A magnesium-for-sodium substitution (MgNa) in NaHF2 in I4/mcm, tetragonal (on 1 of 8 sublattice sites) was studied in DFT-PBE (remark: doubtful: it includes the strain energy of another functional's geometry), where its energy of substitution equals 2.5 eV. Within DFT-PBEsol, a sulfur-for-antimony substitution (SSb) in half-Heusler ZrCoSb (on 1 of 8 sublattice sites) is found to have an energy of substitution of 1.0 eV. Within MACE-MPA-0 (machine-learned potential), an iron-for-aluminum substitution (FeAl) in AlCu intermetallic in R-3m, rhombohedral (on 1 of 16 sublattice sites) is found to have an energy of substitution of 0.1 eV. Within DFT-PBEsol, a zinc-for-gallium substitution (ZnGa) in aluminum scandium gallium nitride AlScGaN3 in I4mm, tetragonal (on 1 of 5 sublattice sites) is found to have an energy of substitution of 1.5 eV. A chlorine-for-nitrogen substitution (ClN) (next to 1 Ti and 5 Zr) in zirconium titanium nitride Zr3TiN4 in P4/mmm, tetragonal (on 1 of 16 sublattice sites) was studied in DFT (LDA) (remark: doubtful: it includes the strain energy of another functional's geometry), where its energy of substitution equals 4.6 eV. A gallium-for-aluminum substitution (Ga(Al)) (next to 6 Al and 6 V) in titanium vanadium aluminum carbide TiV3Al2C2 in P3m1, trigonal (on 1 of 8 sublattice sites) was studied in DFT (LDA) (remark: doubtful: it includes the strain energy of another functional's geometry), where its energy of substitution equals -0.1 eV. O substituting for N (site 4 of 6) in GaSc2Al3N6 in Amm2 (1 in 12) was studied in SevenNet-0 (machine-learned potential), where its energy of substitution equals -2.3 eV. Within PBE+D3(BJ), a germanium-for-aluminum substitution (GeAl) (site 3 of 4) in Al4TeSeS2 in P3m1, trigonal (on 1 of 16 sublattice sites) is found to have an energy of substitution of 0.9 eV. Within DFT-PBE, an antimony-for-lead substitution (SbPb) in SiPb in P63mc, hexagonal (on 1 of 18 sublattice sites) is found to have an energy of substitution of -0.1 eV. Within RPBE, an oxygen-for-nitrogen substitution (ON) (site 3 of 6) in gallium aluminum nitride GaAlN2 in P3m1, trigonal (on 1 of 24 sublattice sites) (remark: doubtful: it includes the strain energy of another functional's geometry) is found to have an energy of substitution of -0.8 eV. Within DFT-PBEsol, Sn substituting for As in MgCdSi2As4 in I-4 (1 in 20) is found to have an energy of substitution of 1.5 eV. Within PBE+D3(BJ), Bi substituting for V in WVS4 in P-6m2 (1 in 4) is found to have an energy of substitution of 5.0 eV. Within r2SCAN+D3(BJ), an aluminum-for-platinum substitution (AlPt) in TiPtSe2Te2 in P-3m1, trigonal (on 1 of 4 sublattice sites) is found to have an energy of substitution of 0.1 eV. A bromine-for-sulfur substitution (BrS) in tantalum indium sulfide TaInS2 in P3m1, trigonal (on 1 of 18 sublattice sites) was studied in DFT-PBEsol, where its energy of substitution equals 0.6 eV. Within DFT-PBEsol, a platinum-for-cobalt substitution (PtCo) in TaCo2 intermetallic in Fd-3m, cubic (on 1 of 16 sublattice sites) is found to have an energy of substitution of -0.2 eV. Within LAK, a germanium-for-aluminum substitution (GeAl) in zinc-blende AlN (on 1 of 27 sublattice sites) (remark: doubtful: it includes the strain energy of another functional's geometry) is found to have an energy of substitution of 4.9 eV. A bismuth-for-tellurium substitution (BiTe) (site 3 of 5) in Ge2InSbTe5 in P3m1, trigonal (on 1 of 20 sublattice sites) was studied in r2SCAN+rVV10, where its energy of substitution equals 0.7 eV. Sb substituting for Sn in Cu2ZnSnS4 in I-42m (1 in 4) was studied in DFT-PBEsol, where its energy of substitution equals 1.2 eV. Within DFT-PBEsol, a sulfur-for-phosphorus substitution (SP) (4-fold site) in InBP2 in R3m, rhombohedral (on 1 of 14 sublattice sites) is found to have an energy of substitution of -0.5 eV. Bi substituting for Sn in SnCSi6 in R3m (1 in 4) was studied in DFT (LDA) (remark: doubtful: it includes the strain energy of another functional's geometry), where its energy of substitution equals 1.0 eV. Within DFT-PBEsol, a boron-for-germanium substitution (BGe) in ScGaGeSiO7 in P1, triclinic (on 1 of 4 sublattice sites) is found to have an energy of substitution of 0.5 eV. Within r2SCAN+rVV10, a mercury-for-aluminum substitution (HgAl) in rhombohedral perovskite BiAlO3 (on 1 of 8 sublattice sites) (remark: doubtful: it includes the strain energy of another functional's geometry) is found to have an energy of substitution of 10.2 eV. An indium-for-aluminum substitution (InAl) (site 5 of 6) in Al2AsP in P3m1, trigonal (on 1 of 18 sublattice sites) was studied in DFT-PBE (remark: doubtful: it includes the strain energy of another functional's geometry), where its energy of substitution equals 0.8 eV. Within DFT (LDA), Si substituting for In in GaInN2 in P3m1 (1 in 9) is found to have an energy of substitution of -2.5 eV. A bromine-for-selenium substitution (BrSe) in ZnGeCSe in R3m, rhombohedral (on 1 of 7 sublattice sites) was studied in PBE+D3 (remark: doubtful: it includes the strain energy of another functional's geometry), where its energy of substitution equals 0.3 eV. Within DFT-PBE, a lead-for-cadmium substitution (PbCd) in D019 MgCd3 (on 1 of 18 sublattice sites) is found to have an energy of substitution of 0.4 eV. An arsenic-for-germanium substitution (AsGe) (site 4 of 4) in GeSi2 in Cm, monoclinic (on 1 of 12 sublattice sites) was studied in DFT (LDA) (remark: doubtful: it includes the strain energy of another functional's geometry), where its energy of substitution equals 0.5 eV. An aluminum-for-silicon substitution (AlSi) (10-fold site) in cobalt nickel silicide CoNiSi4 in Pmmn, orthorhombic (on 1 of 16 sublattice sites) was studied in DFT-PBE (remark: doubtful: it includes the strain energy of another functional's geometry), where its energy of substitution equals -0.3 eV. A copper-for-magnesium substitution (CuMg) (11-fold site) in Mg3Au intermetallic in P63/mmc, hexagonal (-0.8% biaxial strain in the (0001) plane, 1/24 doping) was studied in PET-OMAD-S (machine-learned potential), where its energy of substitution equals 0.2 eV. Within DFT (r2SCAN), an arsenic-for-germanium substitution (AsGe) (site 3 of 6) in Ge6Si in C2/m, monoclinic (on 1 of 36 sublattice sites) is found to have an energy of substitution of 0.7 eV. Within PBE+D3(BJ), Cl substituting for S (next to 3 Ta) in TaMoS2Se2 in P3m1 (1 in 8) is found to have an energy of substitution of -0.5 eV. Within rSCAN, an indium-for-germanium substitution (InGe) (site 2 of 6) in Ge3Si in P3m1, trigonal (on 1 of 24 sublattice sites) (remark: doubtful: it includes the strain energy of another functional's geometry) is found to have an energy of substitution of 0.9 eV.